According to HSE06, an AgAl₄Ge₂Y(11-20) slab [R-3m] (10.5 Å thick film) has a N(E) within ~0.2 eV of EF of 0.314 states/eV per atom.
At the PET-OMat-S (machine-learned potential) level, Ba₄CoGa₈Ni₃ [Cm] shows a S-wave velocity of the polycrystalline material of 1.825 km/s and a θD^el of 214.9 K.